Formula & Space group & Case & Functional & Remark & Ionization energy [eV] \\
\hline
zinc-blende Si$_{0.5}$Ge$_{0.5}$(110) surface & - & H-terminated 3.9 Å slab & PBE & - & 5.00 \\
Y$_2$ScAlO$_6$(11$\bar{2}$0) surface & P$\bar{6}$m2 & film thickness 5.3 Å & r²SCAN & - & 5.05 \\
B$_4$N$_3$P & R$\bar{3}$m & 2D slab, 1L & PBE+D3 & doubtful & 5.83 \\
SnSSe(110) surface & Imma & film thickness 5.3 Å & HSE06@PBE & - & 6.35 \\
S1 Sb2 Se1 Te1 & P21/m, monoclinic & (010) slab, 8.1 Å slab & PBE & - & 4.89 \\
ordered InSe$_{0.75}$S$_{0.25}$ & - & point defect Cd$_{In}$ (site 4 of 4) in a sheet, dopant: Cd, 6.25% & HSE06@PBE & - & 6.29 \\
InGa$_2$Al$_3$Te$_6$ & - & 2D slab & PBE & doubtful & 5.13 \\
Mn$_2$NiPtCl$_8$ & - & 2D slab & r²SCAN & not the ground state & 6.32 \\
YAlN$_2$(11$\bar{2}$0) surface & P3m1 & film thickness 6.9 Å & r²SCAN & - & 3.64 \\
Ge3 S1 Se1 Te1 & P3m1, trigonal & (11-20) slab, 4.0 Å slab & PBE & - & 4.84 \\
zinc metatitanate(010) surface & Pna2$_1$ & film thickness 5.1 Å & HSE06 & - & 7.53 \\
Sn2SSe & - & sheet & r²SCAN & - & 4.43 \\
ZrPtSi & F-43m & (110) surface, 10.7 Å film & PBEsol & - & 3.89 \\
β-sodium aluminate(010) surface & - & film thickness 7.1 Å & AM05 & - & 5.56 \\
chalcopyrite silver indium telluride(110) surface & - & film thickness 9.0 Å & PBE & - & 5.04 \\
alpha-V2O5 & Pmmn & (010) surface, 11.6 Å film & r²SCAN & - & 6.90 \\